* La3Ir8In [No. 8], Au at the Ir position (site 2 of 4), 1 in 24: PET-OMat-S (machine-learned potential) (remark: doubtful) substitution energy -0.1 eV
* YRuGa3 [No. 221], In at the Ga position (10-fold site), 1 in 18: OFR2 (remark: doubtful: it includes the strain energy of another functional's geometry) substitution energy 0.6 eV
* BaNbNiAs2 [No. 119], Bi at the As position, 1 in 10: PBEsol substitution energy 1.6 eV
* Ga6PSb5 [No. 25], Al at the Ga position (site 3 of 4), 1 in 24: PET-OMat-S (machine-learned potential) substitution energy 0.0 eV
* Zr2WTiTe8 [No. 2], Ta at the Zr position, 1 in 6: PET-MAD-S 1.6 (machine-learned potential) (remark: doubtful: it includes the strain energy of another functional's geometry) substitution energy 1.6 eV
* Mg2YSi2 [P2/m], Sb substituting for Si, 1 in 12: mBEEF (remark: doubtful: it includes the strain energy of another functional's geometry) substitution energy 0.3 eV
* MgSc2Ru4Al [No. 123], Sn at the Al position, 1 in 4: r2SCAN substitution energy 0.5 eV
* Rb2MgCdF6 [No. 225], Hg at the Cd position, 1 in 4: r2SCAN substitution energy 2.8 eV